Calculated properties

crystal	symmetry	theory	result
PtZrHfSe3STe2	Cm, #8	r²SCAN+D3(BJ)	mean distance from Hf to its 6 nearest neighbours 2.759 Å; mean distance from Zr to its 6 nearest neighbours 2.748 Å
PbHfO3 (lead hafnate)	Cm, #8	GGA-PBEsol	mean distance from Hf to its 6 nearest neighbours 2.085 Å
Sr2Hf2ZrO8	C2/m	HSE	mean distance from Hf to its 6 nearest neighbours 2.105 Å; mean distance from Zr to its 6 nearest neighbours 2.101 Å
Nb2TiHfSe8	C2/m, #12	r²SCAN+D3(BJ)	mean distance from Hf to its 6 nearest neighbours 2.636 Å; mean distance from Ti to its 6 nearest neighbours 2.571 Å
SnHf2Se5Te	Cm, #8	r²SCAN+D3(BJ)	mean distance from Hf to its 6 nearest neighbours 2.698 Å